With PBEsol, we obtain for the band of the twist of CH2 bonded to C and O (mixed with the rock of CH3 bonded to C; one mode per cell) at the reacting site after the step O-H* + SiMe3(OEt) → O-SiMe2(OEt)* + CH4 on Q³ α-cristobalite SiO₂(101) surface (4.9 SiOH nm⁻²) (1.6 nm² cell) (remark: not checked against measurements; the product may have lower forms) an IIR per cell (E ⊥ surface) of 0.1 km/mol.